Computed values

DFT-PBEsol gives CaCoS2O8 [C2/m] a lowest zone-center optical phonon frequency (negative if imaginary) of -31.55 cm⁻¹.
DFT-r2SCAN gives SrLaAuSTe2 [Cmcm] ((001) biaxial strain, ε = +0.8%) an a-axis length of 4.450 Å, a lattice parameter b of 14.78 Å, a c-axis lattice parameter of 10.86 Å, a mass per unit volume of 6.609 g/cm3, a mean NN distance of 2.816 Å and a shortest bond length from Au to its first coordination sphere of 2.660 Å.
DFT-r2SCAN gives ordered ZnGePSb0.5As0.5 [P1] ((001) biaxial strain, ε = +2.4%) a cell volume per atom of 23 Å³ per atom.
vdW-DF-cx predicts that NaTl2NbSe4 [I-42m] (remark: doubtful) has a hole effective mass m_h* harmonically averaged over directions of 0.498 m₀.
rev-vdW-DF2 predicts that Ag3Ge [Pm-3m] has a cell volume per atom of 18 Å³ per atom.
HSE06+BSE gives Sr3Ga3Ge2SbO14 [P321] an index of refraction at 589 nm (excitons included) of 1.885.
DFT-HSE06 gives Ag2CuBiO4 [P1] a calculated E_g of 0.0 eV.
MS-PBEl predicts that HfNbZnC [P-3m1] has a heat of formation of -0.5 eV atom⁻¹.
PET-OMAD-S (machine-learned potential) predicts that ordered Hg0.5Zn0.5Se [P6_3mc] has an arithmetic mean of the Voigt and Reuss shear moduli of 19.83 GPa, a VRH-averaged elastic modulus E of 53.12 GPa, an elastic tensor component C11 of 78.54 GPa, an elastic tensor component C12 of 43.31 GPa, an elastic tensor component C13 of 38.00 GPa and an elastic tensor component C33 of 102.8 GPa.
HISS predicts that LaZnSi [Imma] has a near-Fermi-level density of states (DOS, window half-width ≈ 0.2 eV) of 0.375 states/eV per atom.
DFT-PBEsol predicts that Li2TeBr4I2 [I4/m] has a lowest zone-center optical phonon frequency (negative if imaginary) of -29.71 cm⁻¹.
PET-OMAD-S+D3(BJ) (machine-learned potential) predicts that Be2Hg2STe3 [Pmm2] (-1% biaxial strain in the (001) plane) has a ΔE vs. the undeformed cell of 0.905 meV atom⁻¹ and a direction-averaged in-plane stress σ_ip (positive for tension) of -0.642 GPa.